Calculated properties

Calculations on CuAuRb2Se2 (#12) with DFT-r2SCAN yield a formation energy of -0.86 eV per atom.

With RPA@r2SCAN, we obtain for HfPbSe3 (#38) a formation energy of -0.91 eV per atom.

With BEEF-vdW, we obtain for In4BaGeSi2 (#123) a formation energy of -0.02 eV per atom.

With r2SCAN+rVV10, we obtain for Nb6FeSb2 (P-62m) a formation energy of -0.15 eV per atom.

With TM, we obtain for RuRh4Ni5 (P3m1) (remark: doubtful: it includes the strain energy of another functional's geometry) a formation energy of 0.11 eV per atom.

With SG4, we obtain for Sn5Ge10Si (P3m1) a formation energy of 0.08 eV per atom.

With RPA@r2SCAN, we obtain for CuSiP2 (#122) a formation energy of -0.10 eV per atom.

With revTPSS, we obtain for AlCa3NSb2 (#71) (remark: doubtful: it includes the strain energy of another functional's geometry) a formation energy of -0.93 eV per atom.

With DFT-PBEsol, we obtain for Ti5Si (#65) (remark: doubtful: it relaxed to a cell whose proportions differ from the given one's by over 8%) a formation energy of -0.31 eV per atom.

Calculations on GaAl4BP6 (Cm) with DFT-r2SCAN yield a formation energy of -0.54 eV per atom.

Calculations on Hg4MgS2Se3 (#44) with DFT-r2SCAN yield a formation energy of -0.46 eV per atom.

With optB88-vdW, we obtain for GeHf6C6Sn (#160) a formation energy of -0.25 eV per atom.

Calculations on Ge3Se4 (#55) with DFT-PBEsol yield a formation energy of -0.21 eV per atom.

With DFT-HSE06, we obtain for Ni12InSi3 (P4/mmm) a formation energy of -0.29 eV per atom.

With BLYP, we obtain for HfAgSi2 (P4/nmm) a formation energy of -0.09 eV per atom.

With r2SCAN+rVV10, we obtain for Ga4Rh2Sc (#166) a formation energy of -0.71 eV per atom.

With DFT-PBEsol, we obtain for Ti2VSn (Cmcm) a formation energy of -0.28 eV per atom.

Calculations on Pt5W (#123) with DFT-r2SCAN yield a formation energy of -0.15 eV per atom.

Calculations on As2TeSeBr2 (#6) with PET-OMat-S+D3(BJ) (machine-learned potential) yield a formation energy of -0.37 eV per atom.

With MACE-MPA-0 (machine-learned potential), we obtain for Pb2Bi2S7 (Imma) a formation energy of -0.14 eV per atom.

Calculations on GaInP2 (#156) with PET-OMat-S (machine-learned potential) yield a formation energy of -0.29 eV per atom.

Calculations on Cu7Al (#10) with RPA@r2SCAN (remark: doubtful: it includes the strain energy of another functional's geometry) yield a formation energy of -0.07 eV per atom.

With BEEF-vdW, we obtain for Ge6Si5C3 (#8) (remark: doubtful: it includes the strain energy of another functional's geometry) a formation energy of 0.34 eV per atom.

With rSCAN, we obtain for SrRu2GeAs (Cm) (remark: doubtful: it includes the strain energy of another functional's geometry) a formation energy of -0.66 eV per atom.

Calculations on IrNi3Si2 (P-6m2) with TM (remark: doubtful: it includes the strain energy of another functional's geometry) yield a formation energy of -0.52 eV per atom.

With MS-PBEl, we obtain for Ga2Te2ClBr (#8) (remark: doubtful: it includes the strain energy of another functional's geometry) a formation energy of -0.62 eV per atom.

With DFT-PBEsol, we obtain for Ba4O3 (#166) a formation energy of -2.24 eV per atom.

Calculations on GaAg2Cd6 (#164) with SOGGA yield a formation energy of 0.04 eV per atom.

Calculations on Sn4Ga3AlS4 (#6) with BEEF-vdW (remark: doubtful: it includes the strain energy of another functional's geometry) yield a formation energy of -0.37 eV per atom.

With MACE-MPA-0 (machine-learned potential), we obtain for MnNi7 (P-6m2) a formation energy of -0.04 eV per atom.

Calculations on Rb3SF (#221) with MS2 yield a formation energy of -1.67 eV per atom.

Calculations on TaMn2CoO6 (#1) with DFT-PBEsol yield a formation energy of -1.78 eV per atom.